Computed values

Crystal	Symmetry	System	Method	Remark	Result
α-Al2O3	R-3c	Ga on Al's site next to La on Al's site, charge +2, spin 1, about C1 symmetry, nucleus: Ga with 5 O at 1.82 to 2.13 Å, part of the defect, 2.37 Å from the atom with the most spin	HSE	the isotropic part lacks core polarization	⁶⁹Ga isotropic hyperfine coupling -26.0 MHz; anisotropic part (A∥ − a_iso)/2 of the ⁶⁹Ga hyperfine interaction -0.94 MHz
polar orthorhombic (Pca21) Hf₀.₅Zr₀.₅O₂ with Li on 6.25% of the cation sites and compensating vacancies on 4.69% of the O sites	-	zero external stress, single Hf₁₅Zr₁₅Li₂O₆₁ SQS cell, concerted ferroelectric switching by O migration across the cation layers via Pbcm	HSE06 on r²SCAN+rVV10 geometries	not checked against measurements; the polar phase is strongly distorted	activation barrier for ferroelectric switching 187.0 meV per formula unit
amorphous In-Ga-O with In:Ga = 1:2	-	O atom (bonded to 1 In and 2 Ga; 3.86 Å from the defect) at interstitial H (charge +1; as a hydroxyl; nearest metals Ga at 2.5 Å, In at 2.9 Å, In at 2.9 Å, Ga at 3.0 Å and Ga at 3.2 Å)	LAK on r²SCAN geometries	such values missed their lab check; a learned potential made the glass; the structure isn't a minimum in HSE06	¹⁷O QCC (C_Q) 4.00 MHz
tetragonal strontium titanate	I4/mcm, tetragonal	W_Ti center, charge +1, spin 1/2, about C1 symmetry, nucleus: Ti with 6 O at 1.88 to 2.02 Å, 3.92 Å from the atom with the most spin	PBEsol on HSE06 geometries	hardly checked against measurements for such a metal; much of the isotropic part may be the PAW potential's error; some of the distortion may be the host's own; the orbital term is left out, and may be large	A_iso(⁴⁷Ti) 3.98 MHz
Al3 Pt2	P3̄m1, trigonal	freestanding (0001) thin film (t = 2.08 nm), 20-atomic-layer slab, Al-terminated on both sides, unrelaxed spacing of 0.97 Å to the subsurface Pt layer	PBEsol on rescaled r²SCAN geometries	not checked against measurements	energy per atom relative to the bulk crystal at 0 K 0.154 eV/atom; (E − E_bulk)/A at 0 K (A the nominal surface area) 1.61 J/m2
reaction (Cp)* → cyclo[CCHCHCHCH]* + H* on Si-terminated MnP-type RhSi(011) (axes b < a < c) precovered with 12.6 Si per nm²	-	in-plane cell area 1.58 nm²	rev-vdW-DF2	the barrier may be too high, as the path starts above the reactants' lowest state; the surface itself rearranges; the search may have missed a lower arrangement of the layer	carbon-hydrogen distance in the activated complex (bond being broken) 1.39 Å; magnitude of the imaginary vibrational wavenumber at the saddle point, slab kept rigid 894 1/cm; net adsorbate charge at the transition state from Bader analysis -1.36 e; ZPVE correction to the forward barrier height -0.20 eV
GaN (gallium nitride)	-	Ca_Ga–Al_Ga center, charge state 0, total spin 1/2, approximate point group C1	r²SCAN on HSE06 geometries	-	sum of Al atomic spin populations 0.00 electrons; sum of Ca atomic spin populations 0.04 electrons; sum of Ga atomic spin populations -0.03 electrons; sum of N atomic spin populations 0.99 electrons
amorphous In-Zn-O with In:Zn = 2:1	-	Zn atom (neighbours O at 1.94, 1.96, 2.00 and 2.03 Å; nearest metal Zn at 2.74 Å), no defects, quench #8	LAK ΔSCF on r²SCAN geometries	not checked against measurements; a learned potential made the glass	Zn 2p XPS binding energy shift vs. the mean over Zn atoms in the defect-free film -0.49 eV